Calculated properties

Task: estimate the r2SCAN+rVV10 result for the SrB2O4(010) surface (P2_1/c).
Answer: E_vac − E_VBM (semilocal DFT) 6.43 eV and electron affinity (semilocal DFT) -0.59 eV

Task: estimate the DFT (r2SCAN) result for the (101) surface of Na3SrNb4O12 (P42mc).
Answer: surface energy 1.24 J/m²